Computed values

According to r2SCAN+rVV10//rev-vdW-DF2, the step AlH(CH3)2* → AlH(CH3)* + CH3* on the (001) surface of η2-CuAl (b < c < a) with Al/Cu termination (remark: the same calculation in rev-vdW-DF2 missed its lab check; no saddle was found on the path) has an Ea along the proposed path (from the adsorbed reactant) of 0.32 eV and a peak energy of the proposed reaction pathway with respect to the gaseous reactant of -1.71 eV. At the r2SCAN+rVV10 level, the short-circuited CoSi2/o-Hf0.5Zr0.5O2/CoSi2 heterostructure (polar Pca2_1 phase, Si-terminated electrodes, all layers (001)-oriented) (8 cation planes thick, ordered alloy, fluorite-type CoSi2 strained to fit the film, abrupt single-domain model, polarization counted from cubic fluorite, with 1 O added for each outermost cation at its top interface, polarized toward the top interface, planes counted from the interface that the polarization points away from) (remark: not checked against measurements; the electrode is strained by up to 5.1%; an electrode reconstructed) shows an average Bader charge of the cations in cation plane 1 of 2.58 e, an average Bader charge of the cations in cation plane 2 of 2.67 e, an average Bader charge of the cations in cation plane 3 of 2.67 e, an average Bader charge of the cations in cation plane 4 of 2.67 e, an average Bader charge of the cations in cation plane 5 of 2.67 e and an average Bader charge of the cations in cation plane 6 of 2.67 e.